Calculated properties

Task: estimate the PBE+D3(BJ) result for Ta-site vanadium in trigonal TaWSSe<sub>3</sub> (space group P3m1) (site fraction 1/4).
Answer: density of states within about 0.4 eV of the Fermi energy 0.325 states/eV per atom, spin polarization P close to the Fermi level -2.72 %, cell spin magnetic moment 1.93 μB and max. atomic spin moment m<sub>s</sub> 1.034 μB

Task: estimate the PBEsol0 result for monoclinic In<sub>2</sub>Ga<sub>3</sub>BAl<sub>2</sub>P<sub>8</sub> (space group Pm).
Answer: calculated band gap 2.15 eV